Computed values

| crystal | symmetry | case | theory | remark | net moment [μB/atom] |
|---|---|---|---|---|---|
| Y2FeAl4Ga2 | I4/mmm, tetragonal | - | r2SCAN meta-GGA | - | 0.2 |
| Ti3RuZn2 | - | (101) surface slab, film thickness ~9 Å, {310}-oriented with respect to the parent cubic axes, Hf in place of the outermost Ti | DFT (PBEsol) | - | 0.1 |
| Sc6IrO12 | R-3, rhombohedral | - | mBEEF | - | 0.2 |
| YFe4Sn6 | - | (001) surface slab, approximately 9 Å thick, indexed in the unit cell of the ordered structure | HISS | - | 0.9 |
| Co2NiAl4 | R3m, rhombohedral | - | r2SCAN meta-GGA | - | 0.3 |
| L10 CoNi | P4/mmm | (110) surface, 6.9 Å film | rMGGAC | doubtful: the run may have ended in a false, metastable or unconverged electronic or spin state | 1.4 |
| Fe4Pd5 | I4/mmm, tetragonal | - | optB88-vdW | - | 1.4 |
| CrTe2I | C2/m, monoclinic | - | HISS | - | 0.8 |
| Cs2AuMnBr6 | I4/mmm, tetragonal | (100) surface, 15.4 Å thick layer | DFT (PBEsol) | - | 0.4 |
| TaMnFeSn | F-43m, cubic | (110) surface, 6.4 Å thick layer | PBEsol+SOC | - | 0.7 |
| Mg3Hf2TiN6 | - | (100) surface slab, thickness ≈ 13 Å, indices referred to the ordered cell, Mn substituted for the outermost Mg | HISS | - | 0.4 |
| Pt4NiAg | P4/mmm, tetragonal | (101) surface, 10.7 Å thick layer | DFT (PBEsol) | - | 0.3 |
| RuCo2Ni2Al5 | Amm2, orthorhombic | - | vdW-DF2 | - | 0.0 |
| Fe5Al2 | R-3m | - | DFT-LDA | - | 1.4 |
| La2FeSnO6 | R-3, rhombohedral | - | HSE06 hybrid DFT | not the ground state | 0.4 |
| TiMn2Al | Fm-3m | - | TM | doubtful | 0.7 |